DFT results

r2SCAN+rVV10 run on slab model of the antipolar orthorhombic Pbca Hf0.5Zr0.5O2 (001) surface (free-standing, 6 cation layers), 10.0 x 5.2 x 5.1 Å reference cell for hkl, interleaved Hf and Zr planes, uncovered surfaces (remark: not checked against measurements; the k-mesh can miss a band edge) finished: E_vac − E_CBM(bulk) averaged over both faces = 2.79 eV
r2SCAN+rVV10 run on isolated slab with 6 metal-atom layers built from bulk P21/c ZrO2 in the (001) orientation, adsorbate density 1 HCl/27 Å² on each face (remark: not checked against measurements; sensitive to the arrangement of H; the k-mesh can miss a band edge) finished: electron affinity from the bulk band edge for the surface with the higher vacuum level = 3.51 eV, bulk-referenced electron affinity (lower-vacuum-level side) = 3.48 eV
r2SCAN+rVV10 run on isolated slab with 5 metal-atom layers built from bulk P21/c HfO2 in the (-111) orientation, both in-plane lattice parameters strained by -3%, bare faces (remark: not checked against measurements; the k-mesh can miss a band edge) finished: E_vac − E_CBM(bulk) averaged over both faces = 2.93 eV